Crystal; Case; Method; Remark; Result
elementary step CH3C(CH)O* + O* → CH3C(C)O* + OH* on Mo(110); -; RPBE//rev-vdW-DF2; not checked against measurements; reaction energy E_rxn, non-interacting separate adsorbates 0.78 eV
clean Ru(0001); "reaction [C2H5O]* + HfI4 → I* + [C2H5O]HfI3 at a full inhibitor layer of ethanol (bound by EtOH → C2H5O* + ½ H2; 5.7 per nm²), less one molecule per cell,, cell footprint 1.57 nm²"; optB88-vdW//r²SCAN+rVV10; "not checked against measurements; the separated products may be too high"; ΔE, separated reactants → separated products -1.59 eV